Computed values

When the aqueous GaCl2(H2O)-OGa(OH)2(H2O) + OH⁻ reaction (Ga–O cleavage, Ga2O3 cluster model) (hydrolysis reaction, 3 additional explicit waters, etchant concentration 1 mol/L) is calculated with PBE0-D3(BJ)/SMD//B3LYP-D4 (remark: this method missed its lab check; includes the metal's uptake of water; the metal may hold too few waters; forms with a further bridge, which can be much lower, were left out), the Gibbs energy change ΔG for forming the prereaction complex from the separated reactants at 25 °C is -64.4 kJ mol⁻¹, the Gibbs free energy of activation for Ga–O bond cleavage at 25 °C relative to the separated reactants is -32.2 kJ mol⁻¹ and the G(product complex) − G(separated reactants) at 25 °C is -56.5 kJ mol⁻¹.
When attack of two HF on the Si–O bond of Si(OH)3-OB(OH)2 (borosilicate glass cluster model) in water (reactants plus 3 explicit H2O, preformed etchant complex conc. 1 M, associative mechanism) is calculated with ωB97M-V/C-PCM//B3LYP-D4 (remark: this method missed its lab check), the Gibbs energy change ΔG for forming the prereaction complex from the separated reactants at 25 °C is 24.8 kJ mol⁻¹, the free energy of activation from the separated reactants to the first transition state at 25 °C (Si–F bond formation with 3 hydrogen transfers) is 67.2 kJ mol⁻¹, the Gibbs free energy at 25 °C of adduct intermediate Int1 referenced to the infinitely separated reactants is 38.0 kJ mol⁻¹, the G_rel of intermediate 2 (adduct, 25 °C, reference: reactants at infinite separation) is 27.1 kJ mol⁻¹, the ΔG‡ for Si-O bond cleavage via TS3 measured from the separated reactants at 25 °C is 33.3 kJ mol⁻¹ and the G(product complex) − G(separated reactants) at 25 °C is 9.7 kJ mol⁻¹.
When the aqueous oxidation of the Si-Si bond of SiH-Si at a corner of a ten-atom cage cut from silicon and capped with H, as on a (111) face (a cluster model of silicon) by H2O2 with HCl (3 further explicit waters, etchant at 1 mol/L, its parts already together, one-step oxidation) is calculated with PBE0-D3(BJ)/SMD//B3LYP-D4 (remark: this method missed its lab check), the Gibbs energy change ΔG for forming the prereaction complex from the separated reactants at 25 °C is 32.9 kJ mol⁻¹, the Gibbs free energy of activation from the separated reactants, 2 × Si–O formed, Si–Si and O–O broken, 2 H transferred, T = 25 °C is 128.3 kJ mol⁻¹ and the G(product complex) − G(separated reactants) at 25 °C is -421.6 kJ mol⁻¹.
We ran ωB97M-V/C-PCM//B3LYP-D4 on the scission by aqueous OH⁻ of the Sn–N bond in a SnF3-NHSn(OH)3 cluster modeling the oxidized surface of tin nitride (hydrolysis reaction, 3 additional explicit waters, etchant concentration 1 mol/L) (remark: this method missed its lab check; includes the metal's uptake of water; the metal may hold too few waters; forms with a further bridge, which can be much lower, were left out) and found that its Gibbs energy change ΔG for forming the prereaction complex from the separated reactants at 25 °C is -280.2 kJ mol⁻¹ and its G(product complex) − G(separated reactants) at 25 °C is -272.6 kJ mol⁻¹.
When Si–O bond cleavage in Si(OH)3-OSi(OH)2F (a cluster model of SiO2) by HF in aqueous solution (with 3 extra explicit water molecules and 1 M etchant, via an associative route) is calculated with ωB97M-V/SMD//B3LYP-D4 (remark: this method missed its lab check), the Gibbs energy change ΔG for forming the prereaction complex from the separated reactants at 25 °C is 12.3 kJ mol⁻¹, the free energy of activation from the separated reactants to the first transition state at 25 °C (Si–F bond formation with 2 hydrogen transfers) is 46.6 kJ mol⁻¹, the Gibbs free energy at 25 °C of adduct intermediate Int1 referenced to the infinitely separated reactants is 30.5 kJ mol⁻¹, the Gibbs free energy of the second transition state (H transfer) relative to the separated reactants at 25 °C is 34.0 kJ mol⁻¹, the G_rel of intermediate 2 (adduct, 25 °C, reference: reactants at infinite separation) is 33.0 kJ mol⁻¹ and the ΔG‡ for Si-O bond cleavage via TS3 measured from the separated reactants at 25 °C is 34.0 kJ mol⁻¹.
When the breaking of the Ge-Si bond in a cluster model of SiGe, GeH2F-SiH3, on reaction with F⁻ in the aqueous phase (1 M etchant, +3 explicit H2O, direct reaction, no adduct formed) is calculated with PBE0-D3(BJ)/SMD//B3LYP-D4 (remark: this method missed its lab check), the Gibbs energy change ΔG for forming the prereaction complex from the separated reactants at 25 °C is 38.0 kJ mol⁻¹, the Gibbs energy of the first transition state relative to the separated reactants (Ge-F forms, Ge-O forms and Ge-Si breaks, 25 °C) is 148.7 kJ/mol, the relative Gibbs energy ΔG of the intermediate (bond cleaved, incoming group bound to the central atom, 25 °C, separated reactants as zero) is 137.8 kJ mol⁻¹, the Gibbs free energy of the second transition state (H transfer) relative to the separated reactants at 25 °C is 135.8 kJ mol⁻¹ and the G(product complex) − G(separated reactants) at 25 °C is 7.9 kJ mol⁻¹.
We ran PBE0-D3(BJ)/SMD//B3LYP-D4 on the attack of two HF molecules in water that cleaves the Si–N bond of Si(CH2SiH3)(OH)2-NHSiH3 (a molecular model of SiCN) (reactants plus 3 explicit H2O, preformed etchant complex conc. 1 M, associative mechanism) (remark: this method missed its lab check) and found that its Gibbs energy change ΔG for forming the prereaction complex from the separated reactants at 25 °C is 15.0 kJ mol⁻¹, its ΔG of TS1 for Si-F bond formation at 25 °C with respect to the separate reactants is 44.7 kJ mol⁻¹, its Gibbs energy of the addition intermediate at 25 °C measured from the isolated reactants is 4.8 kJ mol⁻¹, its ΔG of TS2 vs. separated reactants (Si–N cleavage, 25 °C) is 6.3 kJ mol⁻¹ and its G(product complex) − G(separated reactants) at 25 °C is -46.4 kJ mol⁻¹.
When the aqueous cleavage of the Ge-Ge bond of GeH-Ge at a corner of a ten-atom cage cut from germanium and capped with H, as on a (111) face (a cluster model of germanium) by water (pure water, 3 explicit water molecules added, direct reaction, no adduct formed) is calculated with LC-ωPBE-D3(BJ)/SMD//B3LYP-D4 (remark: this method missed its lab check), the Gibbs energy change ΔG for forming the prereaction complex from the separated reactants at 25 °C is 12.8 kJ mol⁻¹, the relative Gibbs energy ΔG of the intermediate (bond cleaved, incoming group bound to the central atom, 25 °C, separated reactants as zero) is 181.3 kJ mol⁻¹, the Gibbs free energy of the second transition state (H transfer) relative to the separated reactants at 25 °C is 167.0 kJ mol⁻¹ and the G(product complex) − G(separated reactants) at 25 °C is 50.9 kJ mol⁻¹.
When Si–H oxidation in Si(SiH3)(OH)2–H (Si cluster model) by H2SO5(aq) (3 extra explicit H2O, preassociated etchant at 1 mol/L, multistep oxidation) is calculated with ωB97M-V/SMD//B3LYP-D4 (remark: this method missed its lab check), the Gibbs energy change ΔG for forming the prereaction complex from the separated reactants at 25 °C is 18.3 kJ mol⁻¹, the Gibbs free energy difference ΔG at 25 °C of transition state 1 (Si-O formation accompanied by H transfer) with respect to the sum of the isolated reactants is 60.5 kJ mol⁻¹, the Gibbs energy of the addition intermediate at 25 °C measured from the isolated reactants is 40.1 kJ mol⁻¹, the free energy of the second transition state with respect to the isolated reactants, H–O bond making, Si–H bond breaking, O–O bond breaking and 2 H transfers, 25 °C is 96.8 kJ mol⁻¹ and the G(product complex) − G(separated reactants) at 25 °C is -446.1 kJ mol⁻¹.
We ran r²SCAN-D4/SMD//B3LYP-D4 on the aqueous oxidation of the Ge-Ge bond of Ge(OGeH3)(GeH3)2-GeH3 (a cluster model of germanium under its native oxide) by peracetic acid (with 3 extra water molecules treated explicitly, 1 mol L⁻¹ etchant, oxidation via a multistep mechanism) (remark: this method missed its lab check) and found that its Gibbs energy change ΔG for forming the prereaction complex from the separated reactants at 25 °C is 16.8 kJ mol⁻¹, its ΔG of TS1 for Ge-O bond formation at 25 °C with respect to the separate reactants is 83.7 kJ mol⁻¹, its Gibbs energy of the addition intermediate at 25 °C measured from the isolated reactants is 26.7 kJ mol⁻¹, its second transition-state free energy at 25 °C for germanium–oxygen bond formation with hydrogen transfer and cleavage of the Ge–Ge and O–O bonds, referenced to infinitely separated reactants is 59.1 kJ mol⁻¹ and its G(product complex) − G(separated reactants) at 25 °C is -345.2 kJ mol⁻¹.
When the aqueous cleavage of the Si-H bond of Si(OH)3-H by HF2⁻ with NH4⁺ (3 further explicit waters, etchant at 1 mol/L, its parts already together, associative path) is calculated with ωB97M-V/SMD//B3LYP-D4 (remark: this method missed its lab check), the Gibbs energy change ΔG for forming the prereaction complex from the separated reactants at 25 °C is 8.0 kJ mol⁻¹, the ΔG of TS1 for Si-F bond formation at 25 °C with respect to the separate reactants is 52.6 kJ mol⁻¹, the Gibbs energy of the addition intermediate at 25 °C measured from the isolated reactants is 26.8 kJ mol⁻¹, the relative Gibbs energy of TS2 (Si-H cleavage and H transfer, 25 °C, separated reactants = 0) is 60.9 kJ mol⁻¹ and the G(product complex) − G(separated reactants) at 25 °C is -82.4 kJ mol⁻¹.
When the aqueous cleavage of the Si-Si bond of Si(OH)3-Si(SiH3)3 (a cluster model of silicon) by F⁻ (3 further explicit waters, etchant at 1 mol/L, associative path) is calculated with ωB97M-V/SMD//B3LYP-D4 (remark: this method missed its lab check), the Gibbs energy change ΔG for forming the prereaction complex from the separated reactants at 25 °C is 14.8 kJ mol⁻¹, the ΔG of TS1 for Si-F bond formation at 25 °C with respect to the separate reactants is 40.8 kJ mol⁻¹, the Gibbs free energy at 25 °C of adduct intermediate Int1 referenced to the infinitely separated reactants is 19.2 kJ mol⁻¹, the ΔG of the second intermediate vs. separated reactants (bond broken, new group bound to the center, 25 °C) is -13.7 kJ mol⁻¹, the G(TS3, H transfer) − G(isolated reactants) at 25 °C is 8.2 kJ mol⁻¹ and the G(product complex) − G(separated reactants) at 25 °C is -68.7 kJ mol⁻¹.